1. Ti2Cu3 in I4/mmm: r2SCAN log moment slope with log volume 1.15, hydrostatic bulk modulus 147 GPa
2. Y3InO in No. 194: r2SCAN mean interband ε2 from 800 to 2500 nm 23
3. NbCuSn in Pnma: r2SCAN energy of formation -0.05 eV/atom
4. SrAu2In3 in No. 12: r2SCAN states at Fermi level with spin-orbit coupling 0.36 per eV per atom
5. CaMoN2 in No. 194: r2SCAN bulk modulus 235 GPa
6. Mn5GaS8 in No. 216: r2SCAN field gradient Vzz (Ga) 0.00 ×10²¹ V/m²
7. La4IrTe3 in No. 13: r2SCAN+rVV10 resistivity times mean free path along worst axis 87.2 ×10⁻¹⁶ Ω m², spin polarisation of current -16 %
8. α-HgI2: r2SCAN+rVV10 electrons per atom (filled shells, Hg 5d) 10, band centre from the valence band top (filled shells, Hg 5d) -6.30 eV, electrons per atom (filled shells, I 5p) 5.4, band centre from the valence band top (filled shells, I 5p) -1.66 eV
9. SrScOsO6 in P312: r2SCAN mean Bader basin volume (Sr) 17.8 Å³, mean Bader basin volume (Sc) 8.4 Å³, mean Bader basin volume (Os) 9.4 Å³, mean Bader basin volume (O) 15.5 Å³
10. Ca2NiN2 in No. 12: r2SCAN elastic constant (C11) 138 GPa, elastic constant (C12) 49.3 GPa, elastic constant (C13) 28.8 GPa, elastic constant (C22) 211 GPa, elastic constant (C23) 44.0 GPa, elastic constant (C33) 179 GPa
11. FrMgPO4·6H2O in F-43m: r2SCAN calculated least direct gap 5.22 eV, calculated band gap with spin-orbit coupling 5.20 eV, calculated least direct gap with spin-orbit coupling 5.22 eV
12. Zn4Ga2Al in No. 166: r2SCAN width of hyperbolic range 0.00 eV, mean interband ε2 from 800 to 2500 nm 88